DFT results

According to PBEsol, ScInTeS5 (P1) has a mean atomic volume of 27.4 Å^3/atom.
According to HSE06, TaP2 (Immm) has a mean atomic volume of 15.9 Å^3/atom.
According to HSE06, LuYO₃ (P2₁/m) has a mean atomic volume of 16.3 Å^3/atom.
At the r2SCAN+rVV10 level, ScTlSnBr₆ (P312) shows a mean atomic volume of 34.8 Å^3/atom.
According to r²SCAN, In₅Ga₂Sb₃As₄ (R3m) has a mean atomic volume of 29.6 Å^3/atom.
At the r2SCAN+D3(BJ)-ATM level, In₃AlAs₄ (P3m1) (+1.5% biaxial strain in the (0001) plane) shows a mean atomic volume of 27.3 Å^3/atom.
At the LDA level, Ga₂PSb (P-4m2) shows a mean atomic volume of 23.6 Å^3/atom.
At the r2SCAN-L level, BaCaLi₂P₂ (P-3m1) shows a mean atomic volume of 21.7 Å^3/atom.